Calculations on Mg5Pd2Zn (space group Pbam) with r²SCAN yield a nearest neighbours (Mg–Zn) of 2.68 Å and a nearest neighbours (Mg–Pd) of 2.78 Å. With r2SCAN+rVV10 shifted to the HSE06 gap, we obtain for C13H12O5 (space group P2_1, #4) a refractive index at 589 nm (along b) of 1.65, a refractive index at 589 nm (at 21° from c) of 1.73 and a refractive index at 589 nm (at 33° from a) of 1.85. Calculations on MgGaBi (space group F-43m, #216) with r²SCAN yield a r2SCAN gap without the coupling of 0.29 eV. Calculations on C9H9CrNO7 (space group Cc, #9) with r2SCAN+rVV10 yield a field gradient Vzz (N) of -5.57 ×10²¹ V/m², a field gradient's asymmetry (N) of 0.55, a quadrupole coupling size (N) of 2.75 MHz, a highest NQR line (N) of 2.44 MHz, a field gradient Vzz (Cr) of 3.75 ×10²¹ V/m² and a field gradient's asymmetry (Cr) of 0.09.